DFT results

RPBE + Boltzmann transport with electron-phonon scattering run on cubic Na2CdPb (F-43m) (remark: the same calculation in r2SCAN missed its lab check) finished: phonon contribution to the electrical resistivity at 295 K = 40.4 μΩ-cm, λ_mfp at 295 K, from ρλ/ρe-ph = 9.39 nm
transition-state theory on optB88-vdW//r2SCAN+rVV10 (no better than guessing on published processes) run on bare Ru(0001) versus amorphous HfO2 with 6.7 OH per nm², initial uptake of bis(ethylcyclopentadienyl)ruthenium after the inhibitor (dimethylamino)trimethylsilane (100 Pa; a layer with a one-molecule gap in each cell wherever it stays), precursor at 10 Pa (remark: r2SCAN+rVV10 missed its lab check on sticking probabilities; first steps on ideal surfaces, not a film's selectivity; one patch of a glass that a learned potential made; this approach missed its lab check on selectivity; uptake on HfO2 is rough; uptake on Ru(0001) may be too high) finished: log10 of the uptake rate ratio of Ru(0001) to HfO2 at 250 °C = 16.3